Simulation summary

AlSb (aluminum antimonide) (F-43m), intrinsic-type stacking fault on the (111) plane, 3% tensile strain normal to the plane, including the work done against the constant normal stress by HSE06 on r2SCAN geometries (remark: not checked against measurements) => fault energy per unit area 19.9 mJ/m²
a 6-atom Au cluster on bare monoclinic HfO2(-111), unreacted with the surface by r2SCAN+rVV10 (remark: this method missed its lab check; rests on an intact structure that is metastable against reacting with the surface; the flat form isn't level) => energy of the heaped or upright form less the flat-lying form -0.25 eV